Computed values

tetragonal ZrHfCa2O6 (P42/n, No. 86)
functional: G0W0 from r2SCAN (with r2SCAN's spin-orbit coupling added)
calculated lowest direct G₀W₀ quasiparticle gap including SOC: 6.38 eV
lowest direct bandgap relative to the fundamental bandgap (one-shot GW with spin-orbit interaction): 0.02 eV